Calculations on Sc6Ge2P3Se in C2/m with r2SCAN yield an ε$_{2}$ at 3 eV excluding the intraband (Drude) term of 13 and an ε$_{2}$ at 5 eV excluding the intraband (Drude) term of 8.0. With r2SCAN, we obtain for Mn$_{4}$ScZr in No. 216 an ε$_{2}$ at 3 eV excluding the intraband (Drude) term of 15 and an ε$_{2}$ at 5 eV excluding the intraband (Drude) term of 7.6. With r2SCAN, we obtain for CaLaMgSn in No. 216 an ε$_{2}$ at 3 eV excluding the intraband (Drude) term of 9.9 and an ε$_{2}$ at 5 eV excluding the intraband (Drude) term of 5.2. Calculations on AlCaPd$_{3}$ in No. 8 with r2SCAN yield an ε$_{2}$ at 0.5 eV excluding the intraband (Drude) term of 56, an ε$_{2}$ at 0.75 eV excluding the intraband (Drude) term of 38, an ε$_{2}$ at 1 eV excluding the intraband (Drude) term of 32, an ε$_{2}$ at 1.25 eV excluding the intraband (Drude) term of 27, an ε$_{2}$ at 1.5 eV excluding the intraband (Drude) term of 22 and an ε$_{2}$ at 2 eV excluding the intraband (Drude) term of 15.